Calculated properties

Si(111), with one H on each top Si atom, etch step (*Si)GeH2F + H(g) → *Si• + GeH3F(g) (H• breaking the last Ge-Si back bond, from the Ge side), 1.15 nm² cell by rev-vdW-DF2//r²SCAN+rVV10 (remark: not checked against measurements) -> energy of adsorption before reaction (negative = favourable) -0.04 eV, net energy change from isolated reactants to isolated products -0.87 eV, E(adsorbed products) − E(separated reactants) -1.12 eV, desorption energy of the gas-phase product 0.25 eV
α-cristobalite SiO2(101) with 4.9 single silanols per nm², etch step (*O)2(*S)SiF + HF(g) → (*O)2SiF2 + *SH (HF breaking the Si-S back bond; S in place of one of the site's O neighbours), 1.63 nm² cell by HSE06-D3(BJ)//r²SCAN+rVV10 (remark: not checked against measurements) -> energy of adsorption before reaction (negative = favourable) -0.70 eV, E_rxn (product minus isolated reactants) -0.01 eV
clean 2×1 two-atomic-layer Ge film on Si(001), reaction Si2H6(g) → SiH3* + SiH3* (dissociative adsorption; the two halves go to neighbouring atoms of two dimers in one row) at whichever two nearby dimer atoms give the lowest path (bare Ge and bare Ge), 2.36 nm² simulation cell by HSE06-D3(BJ)//r²SCAN+rVV10 (remark: not checked against measurements) -> ΔE_ads before reaction (negative if bound) -0.74 eV, energy change on going from the separated reactants to the product -1.85 eV, reaction energy ΔE, separated reactants → product, at the most favorable site found -2.12 eV